Compound & Symmetry & Case & Theory & Remark & Surface energy σ [J/m2] \\
\hline
Mg$_8$Pd$_2$Sn$_3$ & Cmmm & (100) surface plane, thickness t = 13.0 Å & PET-OMat-S (machine-learned potential) & - & 0.47 \\
Al$_2$MoW & P4mm & (110) surface plane, thickness t = 11.4 Å & PBEsol & - & 2.09 \\
Cl$_2$Cs$_2$I$_2$Sn & I4/mmm & (100) surface plane, thickness t = 13.8 Å & SevenNet-l3i5 (machine-learned potential) & - & 0.09 \\
PbYb & P4/mmm & (101) surface plane, thickness t = 13.8 Å & MS-PBEl & doubtful: it includes the strain energy of another functional's geometry & 0.59 \\
La$_5$P$_4$Sb & C2/m & (100) surface plane, thickness t = 6.2 Å & PET-OMAD-S (machine-learned potential) & - & 1.14 \\
AsC$_2$Hf$_4$In & P$\bar{6}$m2 & (11$\bar{2}$0) surface plane, thickness t = 5.0 Å & r²SCAN+SOC & doubtful: it includes the strain energy of another functional's geometry & 2.23 \\
Ag$_2$GeHgSe$_3$Te & Cm & (010) surface plane, thickness t = 4.2 Å & LDA & doubtful: it includes the strain energy of another functional's geometry & 0.46 \\
As$_2$NNi$_2$Sr$_2$ & C2/m & (010) surface plane, thickness t = 5.9 Å & PET-OMat-S (machine-learned potential) & - & 0.87 \\
Au$_3$KSn$_3$ & Pmmn & (100) surface plane, thickness t = 7.0 Å & PBEsol & - & 0.56 \\
KSbZn & P$\bar{6}$m2 & (11$\bar{2}$0) surface plane, thickness t = 6.7 Å & HSE06 & - & 0.43 \\
CoCuSn$_2$ & P$\bar{6}$m2 & (11$\bar{2}$0) surface plane, thickness t = 4.0 Å & r2SCAN & - & 1.11 \\
CrFe$_5$Ni$_6$ & C2/m & (100) surface plane, thickness t = 6.1 Å & BEEF-vdW & doubtful: it includes the strain energy of another functional's geometry & 2.12 \\